Task: estimate the r²SCAN+rVV10 result for CsGeAsTe3 (space group P21/m).
Answer: per-atom electron population of the occupied Cs(5p) states 6.0, normalized first moment of the occupied Cs 5p projected density of states about the VBM -9.22 eV, per-atom electron population of the occupied Ge(4s) states 1.7, normalized first moment of the occupied Ge 4s projected density of states about the VBM -7.51 eV, per-atom electron population of the occupied Ge(4p) states 2.3 and normalized first moment of the occupied Ge 4p projected density of states about the VBM -3.53 eV

Measurements on YBa3B9O18 (P63/m) find a density of 3.89 g/cm³ (calculated from X-ray cell).
Task: estimate the r²SCAN result for YBa3B9O18 (space group P63/m).
Answer: G 30.8 GPa, Young modulus 78.4 GPa, Poisson's ratio ν 0.27, density 3.87 g cm⁻³, bulk modulus 48.9 GPa and universal elastic anisotropy index 1.8

Q: What does r²SCAN give for Al3Ba2Si (space group Pmm2)?
A: The optical reflectivity R at 450 nm is 44 %, the optical reflectivity R at 550 nm is 38 %, the optical reflectivity R at 633 nm is 40 % and the optical reflectivity R at 650 nm is 41 %.

Q: What does r²SCAN give for Co2Sc5Te (space group I4/mcm)?
A: The formation energy from the elements is -0.45 eV per atom.